{"formula": "CsAgCaH4", "sg": "I4mm", "xc": "HSE", "calculated smallest direct gap [eV]": 2.809}